DFT results

Within unimolecular rate theory on ωB97M-V//PBE0-D3(BJ), gaseous CH3NCHC(CH2)OH (N2 bath gas at 100 Pa, reactant at 10 Pa) (remark: this method missed its lab check on main-group rates; faster routes may be missing) is found to have a log10(k_max / s⁻¹) for total one-step unimolecular decomposition at 100 °C, with k_max an upper bound of -27.9, a log10(k_max / s⁻¹) for total one-step unimolecular decomposition at 200 °C, with k_max an upper bound of -18.0, a log10(k_max / s⁻¹) for total one-step unimolecular decomposition at 300 °C, with k_max an upper bound of -11.5, a log10(k_max / s⁻¹) for total one-step unimolecular decomposition at 400 °C, with k_max an upper bound of -6.9 and a lower-limit temperature for total one-step unimolecular decomposition at 0.01 s⁻¹ of 560 °C.
Bi at the Hf position in o-HfO2 in #29 was studied in r2SCAN with HSE06 band edges (remark: this method missed its lab check on levels), where its E_ZPL (electron capture, initial charge +1) equals 4.15 eV, its reorganization energy for electron capture by the q = +1 defect equals 1.02 eV, its ⟨ħω⟩ (e⁻ capture, initial q = +1) equals 75 meV, its lower bound on the electron–phonon coupling strength (Huang–Rhys S) for electron capture at defect charge +1 equals 13.6, its classical barrier for nonradiative electron capture in the +1 charge state equals 2.39 eV and its emission bandwidth at room temperature for electron capture by a center of charge +1 equals 0.69 eV.
Within DD-PBE0, one H substituting for O in amorphous In-Ga-Zn oxide (In:Ga:Zn = 1:3:2) (n-type limit (EF at the CBM), references ½O2 and ½H2) (remark: a learned potential made the glass; not checked against measurements) is found to have a SD of E_form over sites (charge state +1) of 0.48 eV.
Within harmonic transition-state theory on r2SCAN+rVV10//rev-vdW-DF2, SiCl2F2* → SiCl2F* + F* on the Si/Ti-terminated C54-TiSi2(131) surface (lattice parameters a < b < c) (remark: the same calculation in rev-vdW-DF2 missed its lab check on barriers; DFT didn't follow the whole path) is found to have a log10 k_fwd (s⁻¹) at 200 °C of 9.3, a log10 k_fwd (s⁻¹) at 300 °C of 9.8, a log10 k_fwd (s⁻¹) at 400 °C of 10.2, a log10(k_rev/s⁻¹) at 300 °C, per site at unit coverages of -6.1 and a log10 of the reactive uptake coefficient per gas-surface collision at T = 300 °C of -0.4.
loss of one Cl atom from adsorbed Nb(CH3)2Cl2 to the surface, forming Nb(CH3)2Cl* and Cl*, on Si-terminated NbSi2(10-12) was studied in optB88-vdW//rev-vdW-DF2 (remark: the same calculation in rev-vdW-DF2 missed its lab check; the surface itself rearranges; the barrier may be far too high, as the path may not begin at the reactant's lowest pose), where its intrinsic activation energy of the surface step, from the adsorbed reactant equals 0.75 eV.
gaseous ScH (name: scandium monohydride) was studied in ωB97X-D3(BJ) (remark: a ground state's spin is unsure), where its Hirshfeld atomic charge of Sc equals 0.23 e and its Hirshfeld atomic charge of H equals -0.23 e.
The H interstitial in MgO was studied in HSE06, where its nearest-neighbour H–O distance, charge state +1 equals 0.97 Å and its nearest-neighbour H–Mg distance, charge state -1 equals 1.77 Å.
Within HSE06, Se at the C position in 3C-CSi in #216 (Δμi = 0 for all elements, relative to the elemental phases) (remark: not checked against measurements) is found to have a formation energy for EF in the middle of the band gap of 2.37 eV, an equilibrium charge state for a mid-gap Fermi level of 2 e, a defect formation energy of the +2 charge state for EF at the valence band edge of 0.14 eV, a defect formation energy of the +1 charge state for EF at the valence band edge of 2.04 eV and a defect formation energy of the 0 charge state for EF at the valence band edge of 4.23 eV.
ligand exchange between [TiOF2(OH)2]²⁻ and HF in water (yielding [TiOF3(OH)]²⁻ + H2O) was studied in LC-ωPBE-D3(BJ)/SMD//B3LYP-D4 with no outer waters (remark: not checked against measurements, and ωB97M-V/SMD's mean absolute error on binding constants is 8.1 log units), where its decimal logarithm of the equilibrium constant K at 25 °C equals 12.7.
Within harmonic transition-state theory on r2SCAN+rVV10//rev-vdW-DF2, CHC(a) → CH(a) + C(a), TaSi2(10-12), Si termination (remark: the same calculation in rev-vdW-DF2 missed its lab check on barriers; the surface itself rearranges) is found to have a log10(k_rev/s⁻¹) at 300 °C, per site at unit coverages of 6.6.
the H2O⁺ + GaCl2 + 2e⁻ fragmentation channel of gas-phase GaCl2(OH2) under electron impact was studied in B2GP-PLYP-D3(BJ)//ωB97X-D3(BJ) (remark: not checked against measurements), where its 0 K thermochemical limit for the reaction equals 13.05 eV.
An N atom (bonded to 2 C and Zr, and to Si of the surface; one of 3 alike) of intact adsorbed Zr(NMe2)4 on bare CoSi2(111), ending in a Si-Co-Si trilayer (coverage 0.91 per nm²) was studied in PBEsol ΔSCF on r2SCAN+rVV10 geometries (remark: not checked against measurements), where its N 1s XPS chemical shift vs. N bonded to 2 C and Zr in gas-phase Zr[N(CH3)2]4 (adsorbate-free surface work function added) equals 1.24 eV.